Computed values

Sc2InN3 (P-3m1), -1.2% biaxial strain in the (0001) plane; LAK; volume per atom 11.9 A^3/atom